Simulation summary

With GGA-PBE, we obtain for Ti (space group P6/mmm) a mean density of states in a window of roughly ±0.2 eV centred on E_F of 0.980 states/eV per atom. With r²SCAN, we obtain for orthorhombic ordered Hf₀.₅Ti₀.₅Si₂ (space group No. 38) a mean density of states in a window of roughly ±0.2 eV centred on E_F of 0.204 states/eV per atom. With AM05, we obtain for the (110) facet of monoclinic SrCaN (space group No. 10) (film thickness 12.6 Å) a mean density of states in a window of roughly ±0.2 eV centred on E_F of 0.261 states/eV per atom. Calculations on gamma-titanium monoaluminide (space group No. 123) with GGA-PBEsol yield a mean density of states in a window of roughly ±0.2 eV centred on E_F of 0.890 states/eV per atom and an average Fermi velocity of 3.754 10⁵ m/s. Calculations on the (110) facet of tetragonal AgNiCuAl (space group No. 99) (film thickness 8.2 Å) with GGA-PBE (remark: doubtful) yield a mean density of states in a window of roughly ±0.2 eV centred on E_F of 0.480 states/eV per atom. With GGA-PBE, we obtain for the (11-20) facet of hexagonal ordered Ta₀.₅Nb₀.₅C (space group No. 187) (film thickness 7.4 Å) a mean density of states in a window of roughly ±0.2 eV centred on E_F of 0.546 states/eV per atom. Calculations on the (100) facet of orthorhombic TiIrSi₂ (space group No. 31) (film thickness 5.9 Å) with GGA-PBE yield a mean density of states in a window of roughly ±0.2 eV centred on E_F of 0.637 states/eV per atom. Calculations on the (100) surface of Co2NiSi6 (space group Immm) (7.6 Å film) with GGA-PBE yield a mean density of states in a window of roughly ±0.2 eV centred on E_F of 0.548 states/eV per atom.